Relaxed structures from a DFT study of SiH3SiHSiH3 adsorbed on Si-terminated IrSi(011) (axes b < a < c) precovered with 5.1 F per nm²

They can include metastable forms and reference structures, such as a clean host or a free molecule. Learned potentials proposed many of the starting structures, and made any amorphous part.

A slab (F8H7Ir48Si51), relaxed in rev-vdW-DF2 with the first 48 atoms held:
114
Lattice="13.176 0 0 -5.5698 11.9409 0 0 0 25" pbc="T T F"
Si 6.923 2.416 6
Si -0.296 2.818 6
Si 2.237 5.401 6
Si 8.194 5.803 6
Si -2.449 8.386 6
Si 3.507 8.788 6
Si 6.04 11.371 6
Si -1.179 11.774 6
Ir 0.398 0.6 6.788
Ir 4.62 2.107 6.788
Ir 8.888 3.585 6.788
Ir -0.066 5.092 6.788
Ir 4.201 6.571 6.788
Ir 8.423 8.078 6.788
Ir -0.485 9.556 6.788
Ir 3.737 11.063 6.788
Ir 6.696 0.194 7.05
Ir 10.963 1.672 7.05
Ir 2.009 3.179 7.05
Ir 6.277 4.657 7.05
Ir -2.677 6.164 7.05
Ir 1.59 7.643 7.05
Ir 5.812 9.15 7.05
Ir -3.096 10.628 7.05
Si 2.703 0.961 7.837
Si 8.66 1.364 7.837
Si 11.193 3.947 7.837
Si 3.973 4.349 7.837
Si 6.506 6.932 7.837
Si -0.713 7.334 7.837
Si 1.82 9.917 7.837
Si 7.777 10.319 7.837
Si 12.434 0.724 8.916
Si 5.215 1.126 8.916
Si 7.747 3.709 8.916
Si 0.528 4.111 8.916
Si 3.061 6.694 8.916
Si 9.018 7.096 8.916
Si -1.625 9.68 8.916
Si 4.331 10.082 8.916
Ir 10.131 0.415 9.704
Ir 1.222 1.894 9.704
Ir 5.444 3.401 9.704
Ir 9.712 4.879 9.704
Ir 0.758 6.386 9.704
Ir 5.025 7.864 9.704
Ir -3.929 9.371 9.704
Ir 0.339 10.849 9.704
Ir 7.522 1.512 9.9
Ir 11.778 2.939 9.886
Ir 2.818 4.476 9.867
Ir -1.865 7.464 9.907
Ir 2.428 8.918 9.861
Ir 6.617 10.459 9.86
Ir -2.26 11.9 9.875
Ir 7.13 5.984 9.983
Si -1.169 5.24 10.645
Si 3.526 2.256 10.664
Si 4.826 5.615 10.683
Si 7.301 8.279 10.684
Si 0.137 8.612 10.665
Si 2.613 11.23 10.667
Si -4.563 11.597 10.684
Si 9.443 2.642 10.834
Si 0.077 2.029 11.907
Si 6.127 2.452 11.932
Si 8.557 4.951 11.899
Si 1.404 5.424 11.896
Si 3.897 7.999 11.888
Si -3.356 8.388 11.914
Si -0.773 11 11.919
Si 5.154 11.412 11.909
Ir 2.133 3.177 12.4
Ir 1.559 7.757 12.438
Ir 5.944 9.176 12.444
Ir -3.138 10.727 12.446
Ir 6.846 0.242 12.479
Ir 10.904 1.815 12.518
Ir -2.606 6.159 12.515
Ir -0.526 4.245 12.627
Ir -1.053 8.755 12.647
Ir 3.226 10.185 12.633
Ir 4.143 1.245 12.658
Ir 6.258 4.7 12.656
Ir 3.659 5.746 12.666
Ir 7.427 11.744 12.678
Ir 7.892 7.157 12.808
Ir 8.38 2.848 13.338
Si 1.844 0.938 13.533
Si -0.29 6.537 13.504
Si 8.118 9.543 13.547
Si 9.057 0.498 13.602
Si 4.276 3.504 13.578
Si 5.54 6.997 13.567
Si 0.959 9.874 13.551
Si 10.473 3.968 13.669
H -2.621 6.447 14.077
Si 7.322 4.506 14.841
F 1.762 1.084 15.132
F -0.212 6.51 15.111
F 5.215 7.177 15.139
F 0.855 10.033 15.147
F 3.825 11.931 15.113
F 4.181 3.44 15.186
Si 8.3 6.631 15.18
F 8.303 9.621 15.15
F 10.774 4.172 15.25
H 9.692 6.713 15.716
Si 8.467 2.39 15.811
H 6.232 4.281 15.833
H 7.422 7.344 16.148
H 9.821 2.052 16.301
H 7.379 1.532 16.35
H 8.262 3.753 16.481

A slab (F8H7Ir48Si51), relaxed in rev-vdW-DF2 with the first 48 atoms held:
114
Lattice="13.176 0 0 -5.5698 11.9409 0 0 0 25" pbc="T T F"
Si 6.923 2.416 6
Si -0.296 2.818 6
Si 2.237 5.401 6
Si 8.194 5.803 6
Si -2.449 8.386 6
Si 3.507 8.788 6
Si 6.04 11.371 6
Si -1.179 11.774 6
Ir 0.398 0.6 6.788
Ir 4.62 2.107 6.788
Ir 8.888 3.585 6.788
Ir -0.066 5.092 6.788
Ir 4.201 6.571 6.788
Ir 8.423 8.078 6.788
Ir -0.485 9.556 6.788
Ir 3.737 11.063 6.788
Ir 6.696 0.194 7.05
Ir 10.963 1.672 7.05
Ir 2.009 3.179 7.05
Ir 6.277 4.657 7.05
Ir -2.677 6.164 7.05
Ir 1.59 7.643 7.05
Ir 5.812 9.15 7.05
Ir -3.096 10.628 7.05
Si 2.703 0.961 7.837
Si 8.66 1.364 7.837
Si 11.193 3.947 7.837
Si 3.973 4.349 7.837
Si 6.506 6.932 7.837
Si -0.713 7.334 7.837
Si 1.82 9.917 7.837
Si 7.777 10.319 7.837
Si 12.434 0.724 8.916
Si 5.215 1.126 8.916
Si 7.747 3.709 8.916
Si 0.528 4.111 8.916
Si 3.061 6.694 8.916
Si 9.018 7.096 8.916
Si -1.625 9.68 8.916
Si 4.331 10.082 8.916
Ir 10.131 0.415 9.704
Ir 1.222 1.894 9.704
Ir 5.444 3.401 9.704
Ir 9.712 4.879 9.704
Ir 0.758 6.386 9.704
Ir 5.025 7.864 9.704
Ir -3.929 9.371 9.704
Ir 0.339 10.849 9.704
Ir 7.533 1.536 9.942
Ir -1.368 2.959 9.863
Ir 2.821 4.478 9.864
Ir -1.871 7.458 9.883
Ir 2.424 8.924 9.873
Ir 6.612 10.454 9.863
Ir -2.259 11.905 9.872
Ir 7.123 5.97 10.099
Si 9.53 2.66 10.644
Si 3.507 2.26 10.66
Si -1.178 5.258 10.691
Si 4.795 5.616 10.724
Si 7.307 8.28 10.706
Si 0.124 8.606 10.688
Si 2.609 11.219 10.695
Si -4.56 11.598 10.664
Si 0.075 2.045 11.906
Si 6.005 2.457 11.91
Si 8.56 4.98 11.88
Si 1.399 5.446 11.913
Si 3.891 8.012 11.894
Si -3.339 8.349 11.923
Si -0.809 10.967 11.926
Si 5.138 11.371 11.909
Ir 10.889 1.774 12.387
Ir 2.117 3.196 12.403
Ir -3.169 10.707 12.434
Ir 6.788 0.194 12.474
Ir -2.566 6.101 12.507
Ir 1.554 7.776 12.462
Ir 5.96 9.168 12.461
Ir 7.406 11.763 12.641
Ir 4.091 1.223 12.657
Ir -0.512 4.244 12.664
Ir 3.652 5.78 12.725
Ir -1.073 8.723 12.684
Ir 3.232 10.197 12.695
Ir 8.278 2.725 12.759
Ir 6.22 4.696 12.901
Ir 7.907 7.131 12.868
Si 1.812 0.929 13.532
Si 8.096 9.646 13.548
Si 9.008 0.516 13.58
Si 4.178 3.463 13.606
Si 10.444 3.835 13.563
Si -0.34 6.536 13.563
Si 5.536 7.049 13.623
Si 0.917 9.898 13.569
H 8.316 7.643 14.36
H 6 4.646 14.508
Si 7.752 3.918 14.711
F 1.711 1.075 15.13
Si 8.595 6.061 15.144
F 9.223 0.487 15.179
F 4.172 3.413 15.227
F 10.58 3.708 15.183
F -0.185 6.487 15.166
F 5.322 7.224 15.215
F 8.232 9.63 15.16
F 0.823 10.03 15.171
H 9.985 6.324 15.605
H 6.283 1.473 16.115
H 7.67 6.59 16.201
Si 7.037 2.665 16.59
H 8.287 2.29 17.306
H 6.195 3.566 17.427

A slab (F8H7Ir48Si51), relaxed in rev-vdW-DF2 with the first 48 atoms held:
114
Lattice="13.176 0 0 -5.5698 11.9409 0 0 0 25" pbc="T T F"
Si 6.923 2.416 6
Si -0.296 2.818 6
Si 2.237 5.401 6
Si 8.194 5.803 6
Si -2.449 8.386 6
Si 3.507 8.788 6
Si 6.04 11.371 6
Si -1.179 11.774 6
Ir 0.398 0.6 6.788
Ir 4.62 2.107 6.788
Ir 8.888 3.585 6.788
Ir -0.066 5.092 6.788
Ir 4.201 6.571 6.788
Ir 8.423 8.078 6.788
Ir -0.485 9.556 6.788
Ir 3.737 11.063 6.788
Ir 6.696 0.194 7.05
Ir 10.963 1.672 7.05
Ir 2.009 3.179 7.05
Ir 6.277 4.657 7.05
Ir -2.677 6.164 7.05
Ir 1.59 7.643 7.05
Ir 5.812 9.15 7.05
Ir -3.096 10.628 7.05
Si 2.703 0.961 7.837
Si 8.66 1.364 7.837
Si 11.193 3.947 7.837
Si 3.973 4.349 7.837
Si 6.506 6.932 7.837
Si -0.713 7.334 7.837
Si 1.82 9.917 7.837
Si 7.777 10.319 7.837
Si 12.434 0.724 8.916
Si 5.215 1.126 8.916
Si 7.747 3.709 8.916
Si 0.528 4.111 8.916
Si 3.061 6.694 8.916
Si 9.018 7.096 8.916
Si -1.625 9.68 8.916
Si 4.331 10.082 8.916
Ir 10.131 0.415 9.704
Ir 1.222 1.894 9.704
Ir 5.444 3.401 9.704
Ir 9.712 4.879 9.704
Ir 0.758 6.386 9.704
Ir 5.025 7.864 9.704
Ir -3.929 9.371 9.704
Ir 0.339 10.849 9.704
Ir 7.505 1.504 9.866
Ir 11.8 2.947 9.875
Ir 2.844 4.506 9.906
Ir 7.097 5.932 9.897
Ir -1.865 7.472 9.871
Ir 2.423 8.926 9.913
Ir 6.626 10.463 9.872
Ir -2.259 11.91 9.871
Si 3.495 2.281 10.675
Si 9.497 2.641 10.701
Si -1.164 5.248 10.661
Si 7.302 8.243 10.667
Si 0.129 8.615 10.695
Si 2.625 11.227 10.693
Si -4.558 11.599 10.695
Si 4.769 5.634 10.857
Si 0.135 2.07 11.923
Si 6.059 2.518 11.915
Si 8.582 5.045 11.918
Si 1.474 5.466 11.931
Si 3.927 7.99 11.917
Si -3.266 8.451 11.92
Si -0.771 11.028 11.898
Si 5.19 11.433 11.927
Ir 6.84 0.274 12.449
Ir -2.534 6.198 12.412
Ir 10.946 1.822 12.469
Ir 2.181 3.26 12.497
Ir 5.961 9.202 12.454
Ir -3.108 10.776 12.467
Ir 4.136 1.275 12.649
Ir 6.24 4.853 12.57
Ir 7.981 7.264 12.65
Ir 1.608 7.743 12.648
Ir 8.334 2.82 12.71
Ir -0.519 4.263 12.652
Ir -0.997 8.783 12.712
Ir 3.267 10.232 12.691
Ir 7.469 11.78 12.708
Ir 3.72 5.893 13.338
Si 10.358 3.969 13.549
Si -0.379 6.521 13.545
Si 0.938 10.031 13.541
Si 9.034 0.596 13.562
Si 1.874 0.96 13.58
Si 4.385 3.535 13.619
Si 8.168 9.556 13.553
Si 5.79 7.073 13.685
Si 2.599 7.594 14.835
H 3.613 8.701 15.011
F 4.715 3.008 15.123
F 10.291 4.12 15.148
F 0.857 10.257 15.139
F 9.19 0.551 15.162
F 1.794 1.123 15.177
F -0.398 6.365 15.156
F 8.325 9.511 15.152
F 6.075 7.319 15.26
Si 3.895 5.484 15.819
H 5.263 5.083 16.222
H 2.826 4.609 16.366
H 3.746 6.818 16.533
H 0.015 8.385 16.73
Si 1.325 7.699 16.855
H 1.175 6.34 17.439
H 2.253 8.506 17.705
